First-principles data

AM05 run on tetragonal AgRhCo4Al6 [I4/mmm, #139] (remark: doubtful: it includes the strain energy of another functional's geometry) finished: mixing energy relative to RhCo2Al3 and AgCo2Al3 in the P4/mmm structure = 22.57 meV per atom